Calculated properties

formula  symmetry  functional  result
Cs2Bi2O5  Imma  r²SCAN  crystal density 7.42 g/cm^3; energy above the convex hull of competing phases 86 meV atom⁻¹; crystal binding energy relative to isolated atoms 3.49 eV per atom; Fermi-level density of states 0.10 per eV per atom
CaAg2In  Fm-3m  r²SCAN  crystal density 7.17 g/cm^3; energy above the convex hull of competing phases 31 meV atom⁻¹; crystal binding energy relative to isolated atoms 2.87 eV per atom; Fermi-level density of states 0.41 per eV per atom
CuIn2AsTe2  I-4m2  r²SCAN  crystal density 5.80 g/cm^3; energy above the convex hull of competing phases 2 meV atom⁻¹; crystal binding energy relative to isolated atoms 3.06 eV per atom
Th2MgGa2  P4/mbm  r²SCAN  crystal density 8.29 g/cm^3; energy above the convex hull of competing phases -36 meV atom⁻¹; crystal binding energy relative to isolated atoms 4.38 eV per atom; Fermi-level density of states 0.47 per eV per atom
K3Ta(O2)4 (potassium tetraperoxotantalate)  I-42m  r²SCAN  crystal density 3.93 g/cm^3; energy above the convex hull of competing phases 123 meV atom⁻¹; crystal binding energy relative to isolated atoms 4.34 eV per atom
GaV3O9  C2/c  r²SCAN  crystal density 3.12 g/cm^3; energy above the convex hull of competing phases 5 meV atom⁻¹; crystal binding energy relative to isolated atoms 5.67 eV per atom
Ru3Sn  P4/mmm  r²SCAN  crystal density 11.62 g/cm^3; energy above the convex hull of competing phases 287 meV atom⁻¹; crystal binding energy relative to isolated atoms 5.29 eV per atom; Fermi-level density of states 0.75 per eV per atom
HfZr4N  C2/c  r²SCAN  crystal density 7.75 g/cm^3; energy above the convex hull of competing phases 35 meV atom⁻¹; crystal binding energy relative to isolated atoms 6.33 eV per atom; Fermi-level density of states 0.62 per eV per atom